DFT results

When Rb$_{31}$BaLaTi$_{7}$O$_{32}$ (space group P1, triclinic) is calculated with r2SCANh, the atomic volume is 22 Å³ per atom. We ran DFT (r2SCAN) on Sc3ZrN (space group P63/mmc) and found that its calculated bandgap is 0.0 eV. When BeAl$_{15}$Hf$_{7}$AsO$_{40}$ (space group P1, triclinic) is calculated with r2SCAN0, the calculated bandgap is 7.1 eV. We ran DFT (r2SCAN) on the (113) face of HfTa$_{3}$Co$_{2}$ (space group Fmm2, orthorhombic) (NM calculation) and found that its γ$_{surf}$ is 2.6 J m⁻².